Task: estimate the rev-vdW-DF2 result for an ordered monolayer of the sulfonic acid C6H6O3S (R-SO3H → RSO3* + H*, R = phenyl, H* on a surface anion) on bare hex-La2O3(0001) (4.99 molecules/nm², 2 per cell) (remark: includes a rearrangement of the surface).
Answer: mean count of surface attachment bonds 4.5 per molecule and mean bond length between adsorbate O and surface La 2.77 Å

Task: estimate the rev-vdW-DF2 result for an ordered monolayer of the phosphonic acid C7H9O3P (R-PO(OH)2 → RPO3H* + ½ H2, R = benzyl) on bare Mo(110) (4.09 molecules per nm², 2 per cell).
Answer: mean count of surface attachment bonds 3 per molecule and mean bond length between adsorbate O and surface Mo 2.25 Å